Calculated properties

Compound, Symmetry, System, Theory, Remark, Result
Si segregated to the coincidence interface between Ru(0001) and N-terminated wurtzite AlN(000-1), -, "substituting on the most open Ru site, one solute atom per 0.76 nm², matched at 4:3 surface cells, rotated by 30°, AlN strained by 0.5% and 0.5%", DFT (r2SCAN), "not checked against measurements; an idealized interface, with no sites tried inside the AlN", segregation energy relative to a substitutional site in bulk Ru (negative = favorable segregation) -0.83 eV
bare Rh(111), -, "O atom (in C8H10O2Ru; bonded to C; one of 2 alike) of the adsorbed product of the step Ru(dmbd)(CO)3 → Ru(dmbd)(CO)2* + CO* (dmbd = 2,3-dimethylbutadiene), coverage 1.01 per nm²", PBEsol ΔSCF on r2SCAN+rVV10 geometries, not checked against measurements; the product may have lower forms, "O 1s XPS chemical shift with respect to O bound to C in gas-phase Ru(DMBD)(CO)3, aligned to the vacuum level by adding the adsorbate-free surface's work function -2.91 eV"
low-density non-crystalline InGaZnO4 (mass density 5.24 g/cm³), -, "O atom (bonded to 1 In, 1 Ga and 2 Zn; 3.45 Å from the defect) at an O vacancy (charge 0; the missing O was bonded to 1 Ga and 3 Zn; nearest metals Ga at 1.6 Å, Zn at 1.7 Å, Zn at 2.5 Å, Zn at 2.6 Å and Zn at 3.7 Å)", DFT (r2SCAN), such values missed their lab check; a learned potential made the glass, ¹⁷O NMR quadrupolar coupling parameter C_Q -2.18 MHz; EFG asymmetry parameter η 0.88
surface reaction TiHNCl(ads) → TiHCl(ads) + N(ads) on TiN(100) with mixed N/Ti termination, -, -, harmonic transition-state theory on optB88-vdW//rev-vdW-DF2, the same calculation in rev-vdW-DF2 missed its lab check on barriers, "lg(k_fwd/s⁻¹) at 200 °C -19.6; lg(k_fwd/s⁻¹) at 300 °C -14.0; lg(k_fwd/s⁻¹) at 400 °C -10.0; 300 °C reverse rate constant per site at unit coverages, log10(k/s⁻¹) 11.2"
an isolated pair of neutral He and Sr atoms, -, "lowest electronic state found, spin-unrestricted", scalar-relativistic LDA, unlike r2SCAN's, net unpaired electron count at an internuclear distance of 0.1 Å 2; net unpaired electron count at an internuclear distance of 0.45 Å 0.00; net unpaired electron count at an internuclear distance of 0.5 Å 0.00
reaction TeO(OH)2⁺(g) → TeO(OH)(g) + OH⁺(g), -, -, ωB97M-V//ωB97X-D3(BJ), not checked against measurements, D(0 K) 6.16 eV
a-In-Zn-O (cation ratio In:Zn = 1:5), -, metal with a share of the trapped electrons at an O vacancy (charge 0), DFT (r2SCAN), such values missed their lab check; a learned potential made the glass; some sites may ionize in a larger cell, mean absolute ⁶⁷Zn quadrupolar coupling constant C_Q over 9 sites where that atom is Zn 17.7 MHz; smallest absolute ⁶⁷Zn NQCC (C_Q) of 9 sites with Zn in that position 9.3 MHz; max abs(C_Q) of ⁶⁷Zn over 9 sites where the atom is Zn 41.1 MHz; variability (1 SD) in the magnitude of the ⁶⁷Zn QCC (C_Q) across 9 Zn-occupied sites 9.4 MHz
gaseous YCp2(iBu), -, -, PBE0-D3(BJ), -, molecular dipole moment 0.59 D; highest occupied molecular orbital (HOMO) energy -5.66 eV; calculated energy difference between the LUMO and the HOMO 4.57 eV; zero-point vibrational energy (ZPVE) 753.7 kJ mol⁻¹; S°(298 K) 523 J/(mol K); harmonic vibrational frequency of the most intense IR band 790 cm^-1
cubic indium monophosphide (InP), "F-43m, No. 216", "H interstitial at the (111) intrinsic stacking fault, charge +1", HSE06 on r2SCAN geometries (VASP), not checked against measurements; uncertain by about 0.005 eV from the potential step across the fault, "minimum segregation energy over sites in the planar fault, for the side of the polar fault on which the defect has the lower energy, negative if bound to the fault -0.047 eV"
tetragonal hafnium(IV) silicate (HfSiO4), "I41/amd, No. 141", "P_{Si} defect, charge -2, spin 1/2, about C1 symmetry, nucleus: O with 2 Hf at 1.93 to 2.01 Å, 2.62 Å from the atom with the most spin", hybrid DFT (HSE06), this charge is never the stable one, p-orbital spin population in the atom's PAW sphere 0.013 electrons
amorphous WO3 with 4.1 OH per nm² (a model of tungsten's native oxide), -, "reaction [C4H12NSi]H* + Ru(EtCp)2 → [C4H12NSi]Ru(EtCp)* + EtCpH (Ru(EtCp)2 = bis(ethylcyclopentadienyl)ruthenium) at a full inhibitor layer of bis(dimethylamino)dimethylsilane (bound by SiMe2(NMe2)2 + 2 H* → SiC4H13N* + C2H7N; 2.0 per nm²), less one molecule per cell,, 1.46 nm² cell", HSE06-D3(BJ)//r2SCAN+rVV10, not checked against measurements; one patch of a glass that a learned potential made, saddle-point energy relative to the isolated reactants 2.61 eV; transition-state energy relative to the adsorbed state 3.80 eV; reaction energy from the separated reactants to the adsorbed products 1.68 eV
(21-32) twin plane in WC-type WC, -, -, RPBE, not checked against measurements, excess energy of the grain boundary per unit area 3.371 J/m2
a shorted capacitor of wurtzite AlN (0001) between Mo(110) electrodes, -, "8 cation planes thick, bcc Mo strained to fit the film, abrupt single-domain model, at the interface that the polarization points toward", r2SCAN+rVV10, not checked against measurements, "areal number density of film Al to electrode Mo contacts 21.6 per nm²; smallest interatomic separation between film-side Al and electrode-side Mo 2.74 angstrom; average Al–Mo contact length (Al in the film, Mo in the electrode) 2.94 angstrom"
amorphous 4:1:1 indium-gallium-zinc oxide, -, "In atom (bonded to 6 O at 2.11 to 2.24 Å), defect-free, quenched sample 1", LAK on r2SCAN geometries, "such values missed their lab check, which had only other elements; a learned potential made the glass", C_Q(¹¹⁵In) 125 MHz
baddeleyite-type hafnium(IV) oxide, -, "Ti_{Hf} defect, charge -2, spin 1, about C1 symmetry, nucleus: Hf with 7 O at 1.97 to 2.29 Å, 3.92 Å from the atom with the most spin", r2SCAN on HSE06 geometries, -, Voronoi atomic spin population ρ 0.012 electrons
surface reaction cyclo[CH2CH2CH2CH2CH](ads) → cyclo[CH2CH2CH2CHCH](ads) + H(ads) on Ir(211), -, -, harmonic transition-state theory on RPBE//rev-vdW-DF2, -, "lg(k_fwd/s⁻¹) at 200 °C 13.0; lg(k_fwd/s⁻¹) at 300 °C 13.0; lg(k_fwd/s⁻¹) at 400 °C 13.0; 300 °C reverse rate constant per site at unit coverages, log10(k/s⁻¹) 4.9"
gas-phase dissociative electron attachment e⁻ + TaCl5(PMe3) → TaCl5⁻ + PMe3, -, -, PBE0-D3(BJ)//ωB97X-D3(BJ), not checked against measurements, "Eth (thermochemical, 0 K) -1.01 eV"
wurtzite zinc monoxide, -, "Al_{Zn}–Mg_{Zn} pair, charge +1", DFT (r2SCAN), -, Bader charge of one O atom 1.0 Å from the defect center -1.51 e; Bader charge of one O atom 2.0 Å from the defect center -1.45 e; 2-atom average of the O net atomic charge (Bader) at 2.5 Å from the defect center -1.36 e; 4-atom average of the Zn net atomic charge (Bader) at 2.8 Å from the defect center 1.27 e; 2-atom average of the O net atomic charge (Bader) at 3.0 Å from the defect center -1.44 e; Bader charge of one O atom 3.4 Å from the defect center -1.36 e
"fluorinated β-Ga2O3(010), with 11.6 F per nm²", -, "ligand transfer F* + BCl3 → Cl* + BFCl2, which hands Cl to a top Ga atom (originally bonded to 3 F and 2 O; already with 2 Cl in place of as many F), 1.37 nm² cell", r2SCAN+rVV10, "not checked against measurements; the ligand ends on another atom; the surface is metastable, as it has a lower form", ΔE_rxn (separated reactants → separated products) -0.94 eV
Si(001) surface with a 2×1 surface unit cell and Cl termination, -, "neutral Pb atom on Si's site, 2.36 nm² cell", ωB97M-V//r2SCAN+rVV10, r2SCAN+rVV10 missed its lab check, "segregation energy from layer 9 to the surface layer, negative if favorable 0.12 eV; segregation energy from layer 9 to layer 2, negative if favorable -0.18 eV; energy of the atom in the third layer between the dimer rows relative to the ninth layer -0.27 eV; energy of the atom in the third layer under a dimer row relative to the ninth layer 0.05 eV; fourth-layer segregation energy between the dimer rows, referenced to the ninth layer, negative if favourable -0.23 eV; energy of the atom in the fourth layer under a dimer row relative to the ninth layer 0.16 eV"
SiHF3 adsorbed on Mo/Si-terminated tetragonal MoSi2(110), -, -, rev-vdW-DF2, this method missed its lab check, binding energy to the surface (negative if bound) -1.10 eV; formation energy w.r.t. HF(g) + SiH4(g) + H2(g) -5.01 eV
polar Pca2₁ phase of HfO2 with 3.12 cat.% Sr and compensating vacancies on 1.56% of O sites, -, "clamped to the polar phase's (001) plane at -2% biaxial strain, in its own lowest orientation, one quasi-random Hf31SrO63 cell", DFT (r2SCAN), not checked against measurements, total energy relative to the ferroelectric orthorhombic (Pca2_1) film -23.3 meV per formula unit
amorphous 1:3:6 indium-gallium-zinc oxide, -, "Ga atom (bonded to 4 O at 1.82 to 1.89 Å), defect-free, quenched sample 1", LAK on r2SCAN geometries, "such values missed their lab check; a learned potential made the glass; the sign means little, as η is near 1", C_Q(⁷¹Ga) 22.3 MHz
reaction [Al(SO4)(H2O)5]⁺(aq) ⇌ [Al(SO4)(OH)(H2O)4](aq) + H⁺(aq), -, "ligand, in any protonation state: sulfate", ωB97M-V/SMD//B3LYP-D4 with no outer waters and a literature proton hydration energy, this method missed its lab check; the method's mean absolute error on like measurements is 4.1 log units, pKa (25 °C) -0.2; standard reaction Gibbs energy at 25 °C -1.2 kJ mol⁻¹
N_O near the a-SiO2/a-InGaZnO4 interface (model 2), -, 6.4 Å into the amorphous InGaZnO4 from interface 1, DFT (r2SCAN), one site in one model; a metastable level in HSE06; the glass itself may hold the carrier; includes a wider rearrangement of the stack; an unsure charge correction; the same calculation in HSE06 missed its lab check, thermodynamic transition level ε(+4/+3) relative to the valence band maximum of amorphous InGaZnO4 1.33 eV; thermodynamic transition level ε(+3/+2) relative to the valence band maximum of amorphous InGaZnO4 0.79 eV
Ni2Ga3, P-3m1, -, hybrid DFT (HSE06), not checked against measurements, "ballistic-limit conductance per cross-sectional area, current crossing the (0001) plane 0.495 ×10¹⁵ S/m²; ballistic-limit conductance per cross-sectional area, current crossing the (10-10) plane 0.636 ×10¹⁵ S/m²; ballistic-limit conductance per cross-sectional area, current crossing the (11-20) plane 0.622 ×10¹⁵ S/m²; ballistic-limit conductance per cross-sectional area, current crossing the (10-11) plane 0.607 ×10¹⁵ S/m²; mean ballistic G/A, averaged over all planes 0.594 ×10¹⁵ S/m²"
diamond cubic elemental silicon, -, Li_{Si} defect, hybrid DFT (HSE06), a charge may not be stable, (−/2−) double acceptor level above the valence band 1.06 eV; (−/2−) double acceptor level below the conduction band 0.08 eV
amorphous 2:1:2 indium-gallium-zinc oxide, -, O atom (of those within 4 Å) whose 1s level changes most at an O vacancy holding two H (charge 0), LAK on r2SCAN geometries, such values missed their lab check; a learned potential made the glass; some sites include a lasting rearrangement of the glass, "absolute value of C_Q(¹⁷O), averaged over 4 sites 2.92 MHz; smallest absolute ¹⁷O quadrupole coupling constant C_Q among 4 sites 2.38 MHz; max abs(C_Q) of ¹⁷O over 4 sites 3.33 MHz; 1σ dispersion in the magnitude of C_Q (e²qQ/h) for ¹⁷O over 4 sites 0.42 MHz"
NH3 adsorbed on Ru(0001) precovered with 1.3 (EtCp) per nm², -, 1.59 nm² cell, optB88-vdW//rev-vdW-DF2, the same calculation in rev-vdW-DF2 missed its lab check on clean surfaces; the clean surface's cell may differ in width, "E_ads − E_ads(clean surface), positive if weaker 0.18 eV"
third intermediate in the aqueous cleavage of the Si-N bond of Si(NH2)2F-NHSiH3 (a cluster model of silicon nitride) by H3PO4, -, "1 further explicit water, etchant at 1 mol/L, associative path; at this point: adduct", ωB97M-V/SMD//B3LYP-D4, -, Wiberg index of the scissile Si–N bond to the leaving group 0.69; IAO net charge q(Si) of the central atom 1.81 e; partial charge on the leaving nitrogen from intrinsic atomic orbital analysis -1.20 e
HF-mediated Si–N bond cleavage in the Si(NH2)3-NH2 cluster model of SiN_x in water, -, "3 further explicit waters, etchant at 1 mol/L, an alternative to the lowest path found, associative path", LC-ωPBE-D3(BJ)/SMD//B3LYP-D4, this method missed its lab check; ωB97M-V's Si-N barriers are far below those from measured etch rates, "free energy of activation ΔG_act (25 °C, max. rise from reactants or any prior minimum) 23.4 kJ mol⁻¹"
decomposition of H2O* to OH* + H* over Mo(110) in the presence of coadsorbed cyclopentadienyl (Cp) at 2.3 nm⁻², -, 1.75 nm² cell, rev-vdW-DF2, not checked against measurements, ΔE_rxn (species adsorbed separately) -1.37 eV